Compound & Symmetry & Theory & Result \\
\hline
AlTeSe4 & P2/m & r2SCAN+rVV10 & states at the Fermi level 0.30 per eV per atom \\
Li2PdH5 & Cmcm & DFT (r2SCAN) & quadrupole coupling size (Pd) 55.1 MHz; highest NQR line (Pd) 16.5 MHz \\